conversion of one adsorbed N2H4 to 2 adsorbed NH2 species on the ruthenium (0001) surface precovered by CO at an areal density of 9.8 per nm², A = 1.02 nm²
functional: RPBE//rev-vdW-DF2
remark: not checked against measurements
reaction energy at infinite separation of the adsorbed species: -1.04 eV

w-Al0.67Sc0.33N(0001) capacitor (Mo(110) electrodes, shorted, V = 0), 8 cation planes thick, ordered alloy with zigzag chains of the rarer cation, bcc Mo strained to fit the film, single domain, with 1/3 O added for each outermost cation at its top interface
functional: PBEsol on r2SCAN+rVV10 geometries
remark: not checked against measurements; an interface reacted
up-minus-down polarization difference in n-type SBH, averaged over both electrodes: -0.27 eV
excess energy of the P↑ state over the P↓ state: -0.62 J m-2

SiBr2I2(ads) → SiBr2I(ads) + I(ads) on TiSi(210) (Si termination, b < c < a setting)
functional: harmonic transition-state theory on RPBE//rev-vdW-DF2
remark: it probably has a faster way to split; no saddle, as the path falls straight to the products; further bonds break past the saddle
log10 kb (s⁻¹ per site, unit coverages) at 300 °C: 4.4
reactive sticking coefficient at 300 °C (log10): -0.7

acac release from surface-bound AlH2(acac) on Al-terminated NiAl(100), with both fragments remaining adsorbed, acac: acetylacetonate
functional: r2SCAN+rVV10//rev-vdW-DF2
remark: the same calculation in rev-vdW-DF2 missed its lab check; a bond is so stretched that an adsorbate may be little more than its pieces
forward barrier Ea,fwd, referenced to the adsorbed reactant: 1.03 eV

bixbyite In2O3 [Ia-3], C on O's site next to Ga on In's site, charge +3, spin 1/2, on the In site with 6 O at a mean 2.19 Å, about C1 symmetry, nucleus: Ga with 3 O at 1.85 to 1.86 Å and 1 C at 1.91 Å, part of the defect, 3.31 Å from the atom with the most spin
functional: r2SCAN on HSE06 geometries
remark: probably depends on the cell's size; the isotropic part lacks core polarization; in a test radical the isotropic part was over 25% off the all-electron value
⁶⁹Ga isotropic hyperfine coupling: 6.99 MHz
anisotropic part (A∥ − a_iso)/2 of the ⁶⁹Ga hyperfine interaction: 4.58 MHz

aluminum nitride, (Hf_Al + Sc_Al) complex, charge 0, spin 1/2, about C1 symmetry, nucleus: N with 3 Al at 1.87 to 1.90 Å and 1 Hf at 2.09 Å, 4.88 Å from the atom with the most spin
functional: HSE06 hybrid DFT
smallest-magnitude principal value of the ¹⁴N hyperfine tensor: 7.90 MHz
nitrogen-14 hyperfine interaction tensor eigenvalue with the middle absolute value: 7.98 MHz
A(¹⁴N) principal value (largest in magnitude): 12.1 MHz
core-polarization correction to the ¹⁴N Fermi-contact hyperfine coupling: -1.04 MHz

pristine Rh(111), O atom (in C3NiO3; bonded to C; O-C 1.14 Å) of the adsorbed product of the step Ni(CO)4 → Ni(CO)3* + CO*, adsorbed at an areal density of 1.01/nm²
functional: PBEsol ΔSCF on r2SCAN+rVV10 geometries
remark: not checked against measurements; the product may have lower forms; a charge-transfer final state, so the main line may lie higher
BE(O 1s) + Φ(adsorbate-free surface) − BE(O 1s, O bonded to C in Ni(CO)4 gas): -2.44 eV

silicon carbide [F-43m], substitutional Cr on the Si site at the C-core 90° Shockley partial, Burgers vector 1/6⟨112⟩, line along ⟨110⟩, glide plane (111), core structure: glide set, with the double-period reconstruction, one defect per 12.3 Å of line
functional: dielectric-dependent r2SCAN hybrid on r2SCAN geometries
remark: the same calculation in r2SCAN missed its lab check in Si
Eb to the dislocation (q = 0, Eb > 0 attractive): 0.70 eV

glassy Hf2Si2O5N2, reaction Hf-O + HBr → Hf-Br + H-O of one molecule with one Hf-O bond, for one representative 1.97 Å Hf–O bond, attacked Hf coordinated by 4 O and 2 N, leaving O by 2 Hf, Hf–O–Hf angle 132°
functional: r2SCAN+rVV10
remark: a learned potential made the glass; the molecule falls apart with no barrier; the attacked bond doesn't fully break
calculated Γ-point band gap of the product supercell: 3.26 eV

antipolar orthorhombic (Pbca) Hf0.75Zr0.25O2 with Ti on 3.12% of the cation sites, stress-free, one quasi-random Hf23Zr8TiO64 cell
functional: DFT (PBEsol)
remark: not checked against measurements
ΔE vs. Pca2_1: -14.9 meV per formula unit

tetragonal BTO [P4mm], Cd_Ti center
functional: r2SCAN with HSE06 band edges
remark: the perfect host is probably unstable at 0 K; a further charge may be stable
highest stable defect charge state: 0.00 e
lower limit of the stable charge states: -2 e

SiH2I2* dissociation to SiH2I* + I* over I-precovered (5.6 nm⁻²), Si-terminated tetragonal WSi2(112), A = 1.24 nm²
functional: optB88-vdW//rev-vdW-DF2
remark: the same calculation in rev-vdW-DF2 missed its lab check on clean surfaces' barriers; the surface itself rearranges; the layer rearranges into a higher form than its reference, and a lower one may exist; an adsorbed state may be short-lived; the layer has a lower arrangement that the search missed; may include a further rebuilding of the surface
transition-state energy relative to the separately adsorbed products: 1.30 eV

cleavage of the Si–O bond by H3PO4 in water for the Si(OH)3-OSi(OH)3 cluster model of SiO2, 1 M etchant, 2 more waters treated explicitly, associative channel
functional: LC-ωPBE-D3(BJ)/SMD//B3LYP-D4
remark: this method missed its lab check; the change with temperature is unreliable
common logarithm of the transition-state theory (TST) rate per bond per second in 1 molar etchant at 80 °C: 0.6
common logarithm of the transition-state theory (TST) rate per bond per second in 1 molar etchant at 160 °C: 1.0

TiN(111), with a full layer of NH in the places of the next N, reaction N-H* + SiH3(NiPr2) → N-SiH3* + HNiPr2 (first ligand exchange), 0.93 nm² cell
functional: r2SCAN+rVV10
remark: this method missed its lab check on barriers
activation energy from the adsorbed state: 1.54 eV
transition state energy with respect to the isolated reactants: 0.99 eV
reverse barrier height with respect to the products in their adsorbed state: 2.27 eV
overall reaction barrier, maximum energy rise from any state to a subsequent state, including product desorption: 1.54 eV

gallium nitride, (Si_Ga + Zn_Ga) complex, charge 0, C1 symmetry, local vibrational mode: the 6th highest of 8, in a phonon gap
functional: r2SCAN meta-GGA
remark: its lab check passed, but had no case like this
²⁸Si→³⁰Si isotope shift of the harmonic frequency for the defect's Si atom: -5.9 1/cm

amorphous In-Ga mixed oxide with a molar In-to-Ga ratio of 1:5, O atom (neighbours Ga at 1.88 Å (which has 4 O), Ga at 1.92 Å (5 O), Ga at 1.92 Å (5 O)), defect-free, melt-quenched sample 4, broadened by 1 eV, energy scale aligned to the experimental peak of ZnO
functional: r2SCAN with half a core hole
remark: such values missed their lab check; a learned potential made the glass
O K-edge absorption onset at a cross section of 0.25 Mb: 533.01 eV
center of mass of the O K-edge XAS spectrum between 528 and 548 eV: 539.48 eV
energy of the 1st of 3 peaks in the oxygen K-edge X-ray absorption spectrum: 534.9 eV
photon energy of O K-edge absorption peak 2 of 3: 538.1 eV
O K-edge absorption peak energy (3rd of 3 peaks): 541.2 eV